An O atom (bonded to 1 In, 1 Ga and 1 Zn; to 1 In, 1 Ga and 2 Zn without the defect; 1.90 Å from the defect) at an O vacancy (charge +2; the missing O was bonded to 1 In, 2 Ga and 1 Zn; nearest metals In at 2.4 Å, Ga at 2.5 Å, Zn at 2.5 Å, Ga at 2.7 Å and Ga at 3.3 Å) in underdense amorphous InGaZnO4 of density 5.53 g/cm³ was studied in r²SCAN (remark: such values missed their lab check; a learned potential made the glass), where its ¹⁷O QCC (C_Q) equals 4.62 MHz and its quadrupolar asymmetry equals 0.67.